Computed values

aqueous cleavage of the Si-N bond of SiCl(OH)2-NHSiH3 (a cluster model of nitride with leftover Cl) by water (helped by H3PO4), plus 3 explicit H2O, etchant conc. 1 M, proceeding associatively; r2SCAN-D4/SMD//B3LYP-D4 (remark: this method missed its lab check); Gibbs free energy of the reactant complex relative to the separated reactants at 25 °C 7.8 kJ mol⁻¹; relative Gibbs energy of TS1 (Si-O formation, 25 °C, separated reactants taken as zero) 42.0 kJ mol⁻¹; free energy of intermediate 1 (adduct) at 25 °C with respect to the separated reactants 29.8 kJ mol⁻¹; Gibbs free energy of TS2 (2 H transfers) relative to the separated reactants at 25 °C 36.1 kJ mol⁻¹; Gibbs free energy of the second intermediate (adduct) relative to the separated reactants at 25 °C -6.1 kJ mol⁻¹; G_rel of the 3rd TS (Si-N bond-breaking step, T = 25 °C, zero at isolated reactants) 10.8 kJ mol⁻¹
beta-Ga₂O₃, Cu_Ga center, Ga site with 6 O ligands, mean bond length 2.00 Å, net spin moment 3 μB when the charge is +1 and 2 μB when it is 0; DD-r2SCAN (remark: such values missed their lab check); vertical emission energy for recombination of a conduction band electron with the defect in charge state +1 3.27 eV
ClF3 adsorbed on a free monolayer of MoS2, with one top S in 16 missing, coverage 0.72 per nm², intact; r2SCAN+rVV10 (remark: not checked against measurements; at best metastable, as a reacted form is lower in r2SCAN+rVV10); adsorption energy, negative when adsorption is favourable -0.39 eV
amorphous InGaZnO₄ cooled from the melt at 270 K/ps, O atom (bonded to 1 Ga and 3 Zn; 3.68 Å from the defect) at interstitial H (charge +1; as a hydroxyl; nearest metals Ga at 2.5 Å, Ga at 2.6 Å, Ga at 2.7 Å, In at 2.8 Å and Zn at 2.8 Å); LAK on r2SCAN geometries (remark: such values missed their lab check; a learned potential made the glass); oxygen-17 quadrupolar coupling C_Q 2.29 MHz
silicon (100)-(2×1) with a single hydrogen on each dimer atom, etch step (*Ge)(*Si)(*SiH)SiH + H(g) → (*Si)(*SiH)SiH2 + *Ge• (H• breaking the Si-Ge back bond, from the Si side; Ge in place of one of the site's Si neighbours), 1.18 nm² surface cell; HSE06-D3(BJ)//r2SCAN+rVV10 (remark: not checked against measurements); reaction energy referenced to the separated reactants -1.04 eV
gaseous InMe(dmae)⁺, singlet, cation of: (2-dimethylaminoethoxo)(methyl)indium; ωB97X-D3(BJ); Hirshfeld atomic charge of In 0.81 e; Hirshfeld fragment charge of the CH3 ligand 0.01 e; Hirshfeld charge on the 2-dimethylaminoethoxo ligand 0.19 e
amorphous Al₂O₃ surface with 7.2 OH groups per nm² after bis(tert-butylimido)bis(dimethylamido)molybdenum reacts with O-H* to form O-Mo(NtBu)2(NMe2)* and release dimethylamine, reaction Mo(NtBu)2(NMe2)* + H2 → MoH(NtBu)2* + HNMe2, supercell area 2.22 nm², p_gas = 10 Pa; transition-state theory on HSE06-D3(BJ)//r2SCAN+rVV10 (remark: not checked against measurements; one patch of a glass that a learned potential made; the precursor's own reaction is doubtful; the slab has a lower form); log10 of net reaction events per site per second at 150 °C, disregarding competing reactions -15.0; log10 of net reaction events per site per second at 250 °C, disregarding competing reactions -11.6; log10 of net reaction events per site per second at 350 °C, disregarding competing reactions -9.4; log10 of net reaction events per site per second at 450 °C, disregarding competing reactions -7.7
reaction Ru(cymene)(chd)* → Ru(cyclo[C(C(CH3)2)CHCHC(CH3)CHCH])(chd)* + H* on Ru(0001) precovered with 10.1 H per nm², 1.59 nm² cell, chd: 1,3-cyclohexadiene, cymene: p-cymene; RPBE//rev-vdW-DF2 (remark: the search may have missed a lower arrangement of the layer); ETS(covered) − ETS(clean), both relative to the gas phase 0.57 eV
wurtzite AlN with Be on 12.5% of the cation sites and compensating vacancies on 4.17% of the N sites, stress-free, one quasi-random Al42Be6N46 cell, single domain; GGA-PBEsol (remark: the same calculation in r2SCAN+rVV10 missed its lab check); piezoelectric charge constant d33 6.5 pm/V; piezoelectric charge constant d31 -2.7 pm/V; piezoelectric charge constant d15 -3.0 pm/V; effective thin-film piezoelectric constant d33,f, clamped in plane, along c 4.78 pm/V
clean CoSi₂(111) surface with Si–Co–Si trilayer termination, surface Si atom (bonded to 3 Co and 3 Si, and to C of the adsorbate; level with the adsorbate-free surface's top heavy atom; one of 2 alike) beside reacted AlMe3 (split into CH3Al (on Co and Si) and 2 × CH3 (on Si)), adsorbed at a surface density of 0.91 × 10¹⁴ per cm²; r2SCAN ΔSCF on r2SCAN+rVV10 geometries (remark: its lab check passed, but had no case like this; other products may be lower); binding energy Eb of the silicon 2p3/2 level with respect to the Fermi energy after calibration to one experimental line 99.11 eV; Si 2p3/2 core-level shift with respect to the substrate line -0.28 eV; initial-state Si 2p3/2 chemical shift referenced to the substrate signal -0.31 eV; final-state contribution to the Si 2p3/2 core-level shift relative to the substrate peak 0.03 eV
a free-standing (010) film of 6 cation layers cut from monoclinic (P21/c) Hf0.5Zr0.5O2, Hf and Zr in alternate planes, with 2 × (O added as a peroxide) on each face per 27 Å² cell; r2SCAN+rVV10 (remark: not checked against measurements); cation layer 1 effective coordination number (layers numbered from the surface, mean of top and bottom) 7.95; cation layer 2 effective coordination number (layers numbered from the surface, mean of top and bottom) 6.8; cation layer 3 effective coordination number (layers numbered from the surface, mean of top and bottom) 6.7
interstitial O in amorphous In-Ga-Zn oxide (In:Ga:Zn = 1:1:2), at a site where it rests at charge 0 as a peroxide ion, with O bonded to Ga at 1.89 Å, Ga at 1.97 Å, and O bonded to Zn at 2.10 Å, In at 2.14 Å, Fermi level at the conduction band minimum, against ½O2; r²SCAN (remark: a learned potential made the glass; not checked against measurements, and a related check on crystals missed; a single hole may be bound too weakly; one site in one model); E_f (q = -1) 0.12 eV
aqueous half-reaction [Cu(H2O)6]³⁺ + e⁻ ⇌ [Cu(H2O)6]²⁺; LC-ωPBE-D3(BJ)/SMD//B3LYP-D4 with no outer waters and a literature proton hydration energy (remark: the same calculation in ωB97M-V/SMD missed its lab check; the method's mean absolute error on like measurements is 0.44 V); E°_red (vs. SHE) 3.63 V
amorphous Ga-Zn oxide (Ga:Zn = 1:5), O atom (bonded to 2 Ga and 2 Zn; 3.49 Å from the defect) at an O vacancy (charge 0; the missing O was bonded to 1 Ga and 2 Zn; nearest metals Ga at 1.6 Å, Zn at 1.6 Å, Zn at 1.7 Å, Zn at 3.2 Å and Ga at 3.3 Å); r²SCAN (remark: not checked against measurements; a learned potential made the glass; with the core hole its sign may differ); initial-state contribution to the O 1s binding energy shift from the average over O atoms in the defect-free film 0.51 eV; initial-state ΔBE(O 1s) vs. the same atom without the defect 0.06 eV
clean Cu(111), reaction [C5H7O2]* + AlMe2(OiPr) → Me* + [C5H7O2]AlMe(OiPr)* (AlMe2(OiPr) = isopropoxodimethylaluminium) at a full inhibitor layer of acetylacetone (enol) (bound by Hacac → C5H7O2* + ½ H2; 2.7 per nm²), supercell area 1.48 nm², p_gas = 10 Pa; transition-state theory on optB88-vdW//r2SCAN+rVV10 (remark: not checked against measurements; a product has no bond to the surface, and might desorb; from a constrained structure, not a true saddle; with estimated vibrations); log10 of net reaction events per site per second at 150 °C, disregarding competing reactions 4.4; log10 of net reaction events per site per second at 250 °C, disregarding competing reactions 4.3; log10 of net reaction events per site per second at 350 °C, disregarding competing reactions 4.1
zinc-blende BP, O_P center; r²SCAN; Bader charge of the O atom in charge state +1 -1.48 e; Bader charge of the O atom in charge state 0 -1.50 e
clean (001) surface of monoclinic HfO₂, ordered monolayer of the carboxylic acid C5H10O2 (R-COOH → RCOO* + H*, R = butyl, H* on a surface anion), 3.79 molecules per square nanometre, with 1 in the computational cell; optB88-vdW on rev-vdW-DF2 geometries (remark: not checked against measurements; includes a rearrangement of the surface); grafting energy per molecule from the vapour onto the ungrafted surface (favourable when negative) -2.85 eV
gaseous AsCl2(NEtMe)⁺, doublet, cation of: dichloro(ethylmethylamino)arsine; ωB97X-D3(BJ) (remark: the ion is at best metastable); central atom–ligand distance d(As–Cl) 2.129 Å; arsenic–nitrogen distance 1.968 Å; θ(Cl–As–Cl) 101 deg; smallest angle between As–Cl and As–N bonds at the same As atom 93 deg; widest angle at arsenic between As–Cl and As–N bonds 94 deg
β-Si3N4(0001) with 6.0 NH2 and 6.0 NH per nm², intact adsorbed HfI4, coverage 0.67 per nm²; r2SCAN on r2SCAN+rVV10 geometries; ΔE_vac relative to the adsorbate-free surface 1.50 eV
substrate-free ZrO₂ film 8 cation layers thick, cut parallel to the (110) plane of the monoclinic P21/c crystal, biaxially strained by +1.5%, no adsorbates; r2SCAN+rVV10 (remark: not checked against measurements); mean surface M–(μ_2-O) bond distance 1.99 Å; average Bader charge on surface O atoms bonded to 2 cations -1.25 e; mean surface M–(μ_3-O) bond distance 2.13 Å; average Bader charge on surface O atoms bonded to 3 cations -1.32 e
amorphous In-Ga-Zn-O (In:Ga:Zn = 1:3:2), O atom (bonded to 3 Ga and 1 Zn; 3.11 Å from the defect) at an O vacancy holding one H (charge -1; as H on metal; the missing O was bonded to 2 Ga and 1 Zn; nearest metals Zn at 1.9 Å, Ga at 2.0 Å, Ga at 2.7 Å, Ga at 3.2 Å and In at 3.4 Å); r²SCAN (remark: such values missed their lab check; a learned potential made the glass; metals trap two of the electrons, and in HSE06 such forms are almost never as stable as charge +1); oxygen-17 quadrupolar coupling C_Q -0.63 MHz; quadrupole asymmetry parameter η 0.58
substitutional Mg atom in the top layer of Rh(111); r2SCAN+rVV10 on rescaled rev-vdW-DF2 geometries (remark: the same calculation in rev-vdW-DF2 missed its lab check on pure metals; the slab may have a lower magnetic state); substitutional formation energy E_form (Mg supplied by solid magnesium, Rh removed to solid rhodium) -1.42 eV; E_seg (vs. equivalent site 4.3 Å deep, negative when this site is preferred) -0.87 eV
gas-phase protolysis MoH2Cp2 + HCOOH → MoH2(HCOO)Cp + CpH; PBE0-D3(BJ)//ωB97X-D3(BJ) (remark: the same calculation in ωB97M-V missed its lab check on activation energies); enthalpic barrier at 298 K from infinitely separated reactants along the triplet reaction path 182.9 kJ mol⁻¹
a-SiCN:H (21 at.% H, Si₄₆N₃₂C₂₆H₂₈), one Ne atom; r2SCAN+rVV10 (remark: not checked against measurements; the glass is a bond-switching model; in some cells the top is approximate, as no saddle converged, or counted from a lower form of the glass); activation energy for diffusion, from the most stable site to the top of the easiest path through the glass (median of 5 cells) 1.13 eV; migration energy Em including zero-point energy (highest point of the easiest path across the glass, relative to the most stable site, 5-cell median) 1.14 eV